Computed values

Formula & Symmetry & System & Functional & Remark & Result & experiment \\
\hline
monoclinic HfO2 & P21/c & S on O's site next to Ti on Hf's site, charge -1, spin 1/2, on the O site with 3 Hf at a mean 2.08 Å, about C1 symmetry, nucleus: Hf with 6 O at 2.04 to 2.29 Å and 1 S at 2.49 Å, 3.95 Å from the atom with the most spin & DD-PBE0 on HSE06 geometries & hardly checked against measurements for such a metal; the isotropic part lacks core polarization & ¹⁷⁷Hf Fermi contact hyperfine interaction 8.48 MHz; dipolar ¹⁷⁷Hf hyperfine coupling constant T (A∥ = a_iso + 2T) 0.63 MHz & - \\
H-free a-SiO_xC_y with 9 at.% C (cell composition Si₄₂C₁₀O₆₄) & - & reaction Si-C + H2S → Si-SH + H-C of one molecule with one Si-C bond, at one 1.88 Å bond picked as typical, with the attacked Si bonded to 2 O and 2 C, and the leaving C to 4 Si at angles of 87°, 109° and 139° to the bond, with the molecule beside it, before it reacts & r2SCAN+rVV10 & the glass is a bond-switching model & attacked-Si Bader charge 3.02 e; Bader charge q(C) of the leaving atom -2.75 e; atoms-in-molecules (AIM) net charge of the molecule's sulfur 0.07 e; q_Bader(transferred H) -0.04 e & - \\
bixbyite (Ia-3) In₂O₃ with a hydroxylated (111) face carrying bridging OH at an areal density of 3.4 nm⁻² & - & N atom (in C4H13N2OSn; bonded to 2 C and Sn; accepting an H bond from O) of the adsorbed product of the step O-Sn(NMe2)3* + H2O → O-Sn(NMe2)2(OH)* + HNMe2 (earlier: Sn(NMe2)4 binds at O-H and loses NMe2 as HNMe2), θ = 0.56 nm⁻² & r2SCAN on r2SCAN+rVV10 geometries & the product may have lower forms & ground-state Bader charge of N -1.24 e; atoms-in-molecules (AIM) charge on N with the core vacancy present and its charge counted -1.19 e; increase in the adsorbate's Bader electron population with the core hole (an overestimate of the charge transfer) 0.26 & - \\
4H-SiC & P6₃mc & oxygen on the carbon site adjacent to gallium on the silicon site (O_C–Ga_Si), 4H polytype, charge +1, on the Si site with 4 C at 1.89 to 1.90 Å and the C site with 4 Si at 1.88 to 1.90 Å, atom: O with 3 Si at 1.91 Å and 1 Ga at 2.30 Å, part of the defect & PBEsol ΔSCF on r2SCAN geometries & such values missed their lab check & O 1s XPS chemical shift vs. O on the C site (q = +2) -0.53 eV & - \\
interstitial H in amorphous In-Ga-Zn oxide (In:Ga:Zn = 2:1:1) & - & 171-atom sample no. 1 & HSE06 + transition-state theory with r2SCAN prefactors & a learned potential made the glass; the activation energy is too high, to judge by measurements & log10 D0 (cm²/s), q = +1, 100–400 °C -1.3 & - \\
IrSi & Pnma & cobalt diffusion by exchange with a vacancy, Si-site species + V_Si pair, cell setting b < a < c, chemical-potential range cut off by elemental precipitation or spontaneous vacancies, stability against other compounds not imposed & RPBE on r2SCAN geometries & the same calculation in r2SCAN missed its lab check; an upper bound; diffusion in real samples may be far faster & diffusion activation energy at the equilibrium vacancy concentration under Ir-rich conditions 2.27 eV; diffusion activation energy at the equilibrium vacancy concentration under Si-rich conditions 3.59 eV & - \\
SiOₓ glass (x = 1.75, simulated as Si₄₀O₇₀) & - & one He atom, lowest-energy site in one cell, centered 3.09 Å from the nearest atom of the pristine glass, shortest contact He–O 3.10 Å & rev-vdW-DF2 on r2SCAN+rVV10 geometries & not checked against measurements; the glass is a bond-switching model & E_sol (vs. free gas, < 0 if bound) -0.05 eV & - \\
the reaction Co(tmeda)Cl2* → Co(CH3N(CH2)CH2CH2N(CH3)CH3)Cl2* + H* on Si-terminated CoSi2(111) precovered with 5.4 CH3 per nm² & - & 1.49 nm² cell, tmeda: tetramethylethylenediamine & harmonic transition-state theory on optB88-vdW//rev-vdW-DF2 & the same calculation in rev-vdW-DF2 missed its lab check on clean surfaces' barriers; the surface itself rearranges; any barrier to entering the layer is left out; may be too fast, as any rise to the separated fragments isn't counted & log10 of the unblocked reaction probability per gas-surface encounter at 300 °C (no blocking by the layer) 0.0 & - \\
amorphous In-Ga oxide (In:Ga = 1:5) & - & O atom (bonded to 1 In and 2 Ga; 2.96 Å from the defect) at interstitial H (charge -1; as a hydroxyl; nearest metals Ga at 2.2 Å, Ga at 2.3 Å, In at 2.7 Å, Ga at 3.3 Å and Ga at 3.6 Å) & r²SCAN & not checked against measurements; a learned potential made the glass; the structure isn't a minimum in HSE06; it may ionize in a larger cell; metals trap two of the electrons, and in HSE06 such forms are almost never as stable as charge +1; without the cell's charged background, about 0.2 eV higher per unit of positive charge; with the core hole its sign may differ & initial-state O 1s core-level shift (CLS) from the mean O binding energy in the defect-free film -0.04 eV; initial-state O 1s core-level binding energy shift relative to the same atom in the defect-free structure 0.01 eV & - \\
decomposition of Si₂H₆* to SiH₃SiH₂* + H* over silicon-terminated tetragonal MoSi₂(112) with preadsorbed bromine (6.5 atoms/nm²) & - & lateral cell area: 1.24 nm² & optB88-vdW//rev-vdW-DF2 & the same calculation in rev-vdW-DF2 missed its lab check on clean surfaces' barriers; the surface itself rearranges; the layer rearranges into a higher form than its reference, and a lower one may exist; the layer has a lower arrangement that the search missed & reverse activation energy relative to the separately adsorbed products 0.97 eV & - \\
interstitial N at the Σ5 (210)[001] symmetric tilt grain boundary in fcc Cu & - & one N atom per 0.14 nm² of boundary, pulled along its normal at 0 K with the lateral lattice held, 30-site bicrystal 3.6 Å across at its narrowest with boundaries 12 Å apart & GGA-PBEsol & not checked against measurements & last normal stress before it first gives way 12.4 GPa & - \\
ZnTe & F-43m & Cu on Zn's site, in its lowest form at each charge & DD-r2SCAN & not checked against measurements & (0/-) defect level above the top of the valence band 0.33 eV; pressure coefficient of the (0/-1) transition level relative to the valence band maximum -10 meV/GPa; shift per unit pressure of the (0/-1) trap depth measured from the conduction band edge, EC − ET 116 meV/GPa & ZnTe (F-43m): defect level above the valence band = 0.15 eV (for Cu, acceptor, Zn site) \\